Simulation summary

r²SCANh predicts that Nb3TeI7 (P3m1) (uniaxially strained by +1.6% along [11-20]) has a theoretical smallest direct gap of 1.172 eV.
r²SCAN+D3(BJ) predicts that In2SSe2 (P-3m1) has a theoretical smallest direct gap of 1.053 eV.
DFT-HSE06 gives ordered Ba0.75Sr0.25NiO2 (Imm2) (uniaxially strained by +0.5% along [001]) a theoretical smallest direct gap of 2.907 eV.
DSH predicts that NaBaAgGeS4 (I-4) has a theoretical smallest direct gap of 3.355 eV.
DFT-r2SCAN predicts that Ge4RuP4 (P1) (uniaxially strained by -2.25% along [100]) has a theoretical smallest direct gap of 1.367 eV.
DFT-HSE06 gives CaZn5Se6 (C2/m) a theoretical smallest direct gap of 1.795 eV.
DFT-HSE06 predicts that HfPtS3Te (P3m1) has a theoretical smallest direct gap of 1.429 eV and a median energy of the optical transitions of 3.546 eV.
optPBE-vdW gives C7H6FN3O4S2 (P1) (biaxially strained by +2.4% in the (001) plane) a theoretical smallest direct gap of 3.572 eV.
DFT-HSE06 gives CoPSe4 (C2/m) a theoretical smallest direct gap of 0.588 eV.
HSE06@PBE gives ordered In0.75Ga0.125Al0.125N (P3m1) (biaxially strained by +2.4% in the (0001) plane) a theoretical smallest direct gap of 1.115 eV.
DD-PBE0 gives Ga2Se2Te (I41md) (biaxially strained by -0.5% in the (100) plane) a theoretical smallest direct gap of 2.618 eV.
DFT-HSE06 predicts that SnC9Si2 (P-4m2) (uniaxially strained by +2.4% along [110]) (remark: doubtful) has a theoretical smallest direct gap of 0.882 eV.